According to PBEsol, trigonal BaLaNi₂As₂ (barium lanthanum nickel arsenide) (space group P3̄m1) has a ρ0λ along c of 341.7 10⁻¹⁶ Ω m², a Voigt-Reuss-Hill Poisson ratio ν_VRH of 0.301, an aggregate compressional wave velocity VP of 4.410 km/s, an isotropic aggregate VS of 2.352 km/s and a θD^el of 281.4 K.

According to PBEsol, hexagonal SrPdSi (strontium palladium silicide) (space group P6₃/mmc) (remark: doubtful) has a ρ0λ along c of 45.18 10⁻¹⁶ Ω m².

According to r2SCAN, tetragonal CaNi₂GaSi (calcium nickel gallium silicide) (space group I4mm) has a ρ0λ along c of 14.09 10⁻¹⁶ Ω m².

According to PBEsol, Sc2S (space group P63mc) has a ρ0λ along c of 21.30 10⁻¹⁶ Ω m².

At the r2SCAN level, tetragonal Zr₄SiSn (space group I422) shows a ρ0λ along c of 14.81 10⁻¹⁶ Ω m².

According to r2SCAN, trigonal Y₃Sb₂Te (space group P3̄m1) has a ρ0λ along c of 34.27 10⁻¹⁶ Ω m².

At the PBEsol level, AgAuSn (space group R-3m) shows a ρ0λ along c of 21.89 10⁻¹⁶ Ω m².

According to r2SCAN, tetragonal CaRu₂As₂ (calcium ruthenium arsenide) (space group I4/mmm) has a ρ0λ along c of 15.28 10⁻¹⁶ Ω m².